{"compound": "Y8Si5C", "space_group": "I-4", "method": "DFT-PBEsol", "density of states within about 0.4 eV of the Fermi level [states/eV per atom]": 0.422}
{"compound": "HfMoTa4", "space_group": "P-1", "method": "WC", "density of states within about 0.4 eV of the Fermi level [states/eV per atom]": 1.178}
{"compound": "Cu2GeSe3TeZn", "space_group": "Cm", "method": "DFT-PBEsol", "density of states within about 0.4 eV of the Fermi level [states/eV per atom]": 0.148, "highest zone-centre vibration of the computed cell [cm⁻¹]": 250.2}
{"compound": "B3BiP2", "space_group": "P3m1", "method": "MGGAC", "density of states within about 0.4 eV of the Fermi level [states/eV per atom]": 0.070}
{"compound": "GePTa2", "space_group": "Pc", "method": "DFT-PBEsol", "density of states within about 0.4 eV of the Fermi level [states/eV per atom]": 0.568, "shear modulus (Hill average) [GPa]": 95.97, "Young's modulus (Hill average) [GPa]": 247.2, "highest zone-centre vibration of the computed cell [cm⁻¹]": 377.0, "Poisson's ratio (Hill average)": 0.288, "longitudinal speed of sound in a polycrystal [km/s]": 5.225}
{"compound": "ordered Mg0.6Cd0.4", "space_group": "C2/m", "method": "rev-vdW-DF2", "density of states within about 0.4 eV of the Fermi level [states/eV per atom]": 0.338}
{"compound": "B2Ir3Sc", "space_group": "P6/mmm", "method": "AM05", "density of states within about 0.4 eV of the Fermi level [states/eV per atom]": 0.425}
{"compound": "FeNb3Ti2", "space_group": "R-3m", "method": "WC", "density of states within about 0.4 eV of the Fermi level [states/eV per atom]": 0.933}
{"compound": "Nb3SnS8", "space_group": "P-3m1", "method": "rVV10", "density of states within about 0.4 eV of the Fermi level [states/eV per atom]": 0.458, "shear modulus (Hill average) [GPa]": 26.81, "Young's modulus (Hill average) [GPa]": 65.56, "elastic constant C11 [GPa]": 127.5, "elastic constant C12 [GPa]": 19.93, "elastic constant C13 [GPa]": 13.81}
{"compound": "Sn2Te3", "space_group": "C2/m", "method": "DFT (LDA)", "density of states within about 0.4 eV of the Fermi level [states/eV per atom]": 0.428}
{"compound": "Ge3Nb4Ni4Si", "space_group": "I4mm", "system": "-0.75% strain applied along the [110] axis", "method": "optB88-vdW", "density of states within about 0.4 eV of the Fermi level [states/eV per atom]": 0.720}
{"compound": "AlRu4Sn3", "space_group": "Im-3m", "method": "DFT (LDA)", "density of states within about 0.4 eV of the Fermi level [states/eV per atom]": 0.304}
{"compound": "ordered La5Mg0.5Cd0.5", "space_group": "I4/mmm", "method": "v2-sregTM", "density of states within about 0.4 eV of the Fermi level [states/eV per atom]": 1.313}
{"compound": "AlCu4GaS6", "space_group": "Cm", "method": "DFT-HSE06", "density of states within about 0.4 eV of the Fermi level [states/eV per atom]": 0.393, "energy of mixing from Cu2AlS3 and Cu2GaS3 in the Imm2 structure [meV/atom]": 0.648}
{"compound": "aluminum monotelluride", "space_group": "Fm-3m", "method": "OFR2", "density of states within about 0.4 eV of the Fermi level [states/eV per atom]": 0.380}
{"compound": "Hf2InMg", "space_group": "C2/m", "method": "DFT (LDA)", "density of states within about 0.4 eV of the Fermi level [states/eV per atom]": 0.844}
{"compound": "Cr5W", "space_group": "Cmmm", "method": "WC", "remark": "doubtful: the run may have ended in a false, metastable or unconverged electronic or spin state", "density of states within about 0.4 eV of the Fermi level [states/eV per atom]": 0.904, "largest spin moment on one atom [μB]": 0.000}
{"compound": "AlSnTa", "space_group": "Imma", "method": "DFT-HSE06", "density of states within about 0.4 eV of the Fermi level [states/eV per atom]": 0.371, "shear modulus (Hill average) [GPa]": 52.86, "Young's modulus (Hill average) [GPa]": 135.0, "highest zone-centre vibration of the computed cell [cm⁻¹]": 321.7, "Poisson's ratio (Hill average)": 0.277, "longitudinal speed of sound in a polycrystal [km/s]": 4.616}
{"compound": "AlTa2Zn", "space_group": "Amm2", "method": "DFT-r2SCAN", "density of states within about 0.4 eV of the Fermi level [states/eV per atom]": 0.422}
{"compound": "GeSi3TiW", "space_group": "P4/mmm", "method": "MS-B86bl", "density of states within about 0.4 eV of the Fermi level [states/eV per atom]": 0.328}
{"compound": "In3Te2", "space_group": "C2/m", "method": "DFT-r2SCAN", "density of states within about 0.4 eV of the Fermi level [states/eV per atom]": 0.326}
{"compound": "Co2Ni", "space_group": "P-3m1", "method": "PBEsol+SOC", "density of states within about 0.4 eV of the Fermi level [states/eV per atom]": 1.149, "largest spin moment on one atom [μB]": 1.634, "largest orbital moment on one atom, in size [μB]": 0.068}
{"compound": "CdGe2PdY", "space_group": "F222", "method": "DFT-HSE06", "density of states within about 0.4 eV of the Fermi level [states/eV per atom]": 0.192}
{"compound": "PdPt5Ta4", "space_group": "Amm2", "method": "DFT (LDA)", "density of states within about 0.4 eV of the Fermi level [states/eV per atom]": 0.616}